- Cd diffusion along the Σ5 (210)[001] symmetric tilt grain boundary in fcc Cu: PBEsol (remark: the same calculation in r2SCAN missed its lab check; may depend on the cell's width) activation energy in the easiest direction minus the bulk value -0.45 eV, activation energy in the easiest direction minus the bulk value, plus the segregation energy -1.29 eV